{"compound": "LiInRh4O8", "space_group": "F-43m", "method": "r2SCAN", "largest longitudinal e [C/m²]": 0.28, "largest longitudinal d [pC/N]": 2.4, "largest shear d [pC/N]": 4.2, "size of hydrostatic d [pC/N]": 0.0, "largest longitudinal g [mV m/N]": 24.9, "largest thickness coupling k2 [%]": 0.3}
{"compound": "VP2S6", "space_group": "P1", "method": "r2SCAN+rVV10 and HSE06", "largest longitudinal e [C/m²]": 0.32, "largest longitudinal d [pC/N]": 7.9, "largest shear d [pC/N]": 14.1, "size of hydrostatic d [pC/N]": 3.1, "largest longitudinal g [mV m/N]": 49.1, "largest thickness coupling k2 [%]": 0.8}
{"compound": "ordered Sr0.5Ca1.5Ge", "space_group": "Pmc2_1", "method": "r2SCAN", "largest longitudinal e [C/m²]": 0.36, "largest longitudinal d [pC/N]": 6.9, "largest shear d [pC/N]": 11.4, "size of hydrostatic d [pC/N]": 1.7, "largest longitudinal g [mV m/N]": 29.2, "largest thickness coupling k2 [%]": 0.7}
{"compound": "Mg2ZnSb2", "space_group": "P3m1", "method": "r2SCAN", "largest longitudinal e [C/m²]": 1.52, "largest longitudinal d [pC/N]": 33.0, "largest shear d [pC/N]": 72.0, "size of hydrostatic d [pC/N]": 8.8, "largest longitudinal g [mV m/N]": 94.5, "largest thickness coupling k2 [%]": 8.2}
{"compound": "BeCN2", "space_group": "I-42d", "method": "r2SCAN", "largest longitudinal e [C/m²]": 0.09, "largest longitudinal d [pC/N]": 1.0, "largest shear d [pC/N]": 3.7, "size of hydrostatic d [pC/N]": 0.0, "largest longitudinal g [mV m/N]": 17.6, "largest thickness coupling k2 [%]": 0.1}
{"compound": "Sn2P2Se6 (tin hexaselenohypodiphosphate)", "space_group": "Pc", "method": "r2SCAN+rVV10 and r2SCAN", "largest longitudinal e [C/m²]": 1.32, "largest longitudinal d [pC/N]": 54.0, "largest shear d [pC/N]": 45.7, "size of hydrostatic d [pC/N]": 50.2, "largest longitudinal g [mV m/N]": 224, "largest thickness coupling k2 [%]": 27.0}
{"compound": "CaSO4", "space_group": "P6422", "method": "r2SCAN", "largest longitudinal e [C/m²]": 0.00, "largest longitudinal d [pC/N]": 0.0, "largest shear d [pC/N]": 0.9, "size of hydrostatic d [pC/N]": 0.0, "largest longitudinal g [mV m/N]": 0.0, "largest thickness coupling k2 [%]": 0.0}
{"compound": "Cu2In2SiS6", "space_group": "Cc", "method": "r2SCAN", "largest longitudinal e [C/m²]": 0.45, "largest longitudinal d [pC/N]": 6.4, "largest shear d [pC/N]": 11.0, "size of hydrostatic d [pC/N]": 3.7, "largest longitudinal g [mV m/N]": 59.3, "largest thickness coupling k2 [%]": 2.1}
{"compound": "BeS (beryllium monosulfide)", "space_group": "P6_3mc", "method": "r2SCAN", "largest longitudinal e [C/m²]": 0.27, "largest longitudinal d [pC/N]": 1.6, "largest shear d [pC/N]": 2.3, "size of hydrostatic d [pC/N]": 0.0, "largest longitudinal g [mV m/N]": 24.5, "largest thickness coupling k2 [%]": 0.6}
{"compound": "CsZn2(BO3)Cl2", "space_group": "R32", "method": "r2SCAN", "largest longitudinal e [C/m²]": 0.12, "largest longitudinal d [pC/N]": 2.6, "largest shear d [pC/N]": 5.9, "size of hydrostatic d [pC/N]": 0.0, "largest longitudinal g [mV m/N]": 62.8, "largest thickness coupling k2 [%]": 0.4}
{"compound": "Nb2Co2AlSb", "space_group": "I-42d", "method": "r2SCAN", "largest longitudinal e [C/m²]": 1.11, "largest longitudinal d [pC/N]": 6.5, "largest shear d [pC/N]": 11.4, "size of hydrostatic d [pC/N]": 0.0, "largest longitudinal g [mV m/N]": 20.6, "largest thickness coupling k2 [%]": 1.4}
{"compound": "half-Heusler YPdSb", "space_group": "F-43m", "method": "r2SCAN", "largest longitudinal e [C/m²]": 0.38, "largest longitudinal d [pC/N]": 3.8, "largest shear d [pC/N]": 6.6, "size of hydrostatic d [pC/N]": 0.0, "largest longitudinal g [mV m/N]": 23.6, "largest thickness coupling k2 [%]": 0.6}
{"compound": "wurtzite gallium(III) antimonide", "method": "r2SCAN+rVV10 and r2SCAN", "largest longitudinal e [C/m²]": 0.29, "largest longitudinal d [pC/N]": 2.7, "largest shear d [pC/N]": 3.4, "size of hydrostatic d [pC/N]": 0.5, "largest longitudinal g [mV m/N]": 19.6, "largest thickness coupling k2 [%]": 0.5}
{"compound": "Li2BaSiO4", "space_group": "P63cm", "method": "r2SCAN", "largest longitudinal e [C/m²]": 0.74, "largest longitudinal d [pC/N]": 11.1, "largest shear d [pC/N]": 12.7, "size of hydrostatic d [pC/N]": 1.5, "largest longitudinal g [mV m/N]": 111, "largest thickness coupling k2 [%]": 5.0}
{"compound": "BaZn(BO3)F", "space_group": "P-6", "method": "r2SCAN", "largest longitudinal e [C/m²]": 0.25, "largest longitudinal d [pC/N]": 3.2, "largest shear d [pC/N]": 6.4, "size of hydrostatic d [pC/N]": 0.0, "largest longitudinal g [mV m/N]": 40.3, "largest thickness coupling k2 [%]": 0.5}
{"compound": "BaTa2N4", "space_group": "Cc", "method": "r2SCAN", "largest longitudinal e [C/m²]": 0.99, "largest longitudinal d [pC/N]": 46.4, "largest shear d [pC/N]": 110, "size of hydrostatic d [pC/N]": 37.7, "largest longitudinal g [mV m/N]": 310, "largest thickness coupling k2 [%]": 14.4}
{"compound": "BPSe4", "space_group": "I-4", "method": "r2SCAN", "largest longitudinal e [C/m²]": 0.08, "largest longitudinal d [pC/N]": 1.0, "largest shear d [pC/N]": 3.0, "size of hydrostatic d [pC/N]": 0.0, "largest longitudinal g [mV m/N]": 12.7, "largest thickness coupling k2 [%]": 0.1}
{"compound": "ordered ZnGe0.5Si0.5P2", "space_group": "I-4", "method": "r2SCAN", "largest longitudinal e [C/m²]": 0.05, "largest longitudinal d [pC/N]": 0.4, "largest shear d [pC/N]": 1.2, "size of hydrostatic d [pC/N]": 0.0, "largest longitudinal g [mV m/N]": 3.5, "largest thickness coupling k2 [%]": 0.0}
{"compound": "TlErP2Se6", "space_group": "P21", "method": "r2SCAN+rVV10 and r2SCAN", "largest longitudinal e [C/m²]": 0.17, "largest longitudinal d [pC/N]": 4.1, "largest shear d [pC/N]": 7.7, "size of hydrostatic d [pC/N]": 2.8, "largest longitudinal g [mV m/N]": 38.3, "largest thickness coupling k2 [%]": 0.5}
{"compound": "Gd3WO6(BO3)", "space_group": "P6_3", "method": "r2SCAN and HSE06", "largest longitudinal e [C/m²]": 0.69, "largest longitudinal d [pC/N]": 4.5, "largest shear d [pC/N]": 10.1, "size of hydrostatic d [pC/N]": 2.7, "largest longitudinal g [mV m/N]": 31.0, "largest thickness coupling k2 [%]": 1.5}
{"compound": "CuMg2GaS4", "space_group": "I-42m", "method": "r2SCAN", "largest longitudinal e [C/m²]": 0.28, "largest longitudinal d [pC/N]": 3.9, "largest shear d [pC/N]": 7.8, "size of hydrostatic d [pC/N]": 0.0, "largest longitudinal g [mV m/N]": 55.8, "largest thickness coupling k2 [%]": 1.0}
{"compound": "CuAu-ordered In0.5Ga0.5P", "method": "r2SCAN", "largest longitudinal e [C/m²]": 0.08, "largest longitudinal d [pC/N]": 0.7, "largest shear d [pC/N]": 1.6, "size of hydrostatic d [pC/N]": 0.0, "largest longitudinal g [mV m/N]": 6.7, "largest thickness coupling k2 [%]": 0.0}
{"compound": "Rb2O2H2SeCl4", "space_group": "Cmc2_1", "method": "r2SCAN", "largest longitudinal e [C/m²]": 0.19, "size of hydrostatic d [pC/N]": 4.0, "largest longitudinal g [mV m/N]": 150, "largest thickness coupling k2 [%]": 1.8}
{"compound": "BaMgTe2O7", "space_group": "Ama2", "method": "r2SCAN", "largest longitudinal e [C/m²]": 0.86, "largest longitudinal d [pC/N]": 4.1, "largest shear d [pC/N]": 4.7, "size of hydrostatic d [pC/N]": 1.4, "largest longitudinal g [mV m/N]": 23.9, "largest thickness coupling k2 [%]": 1.8}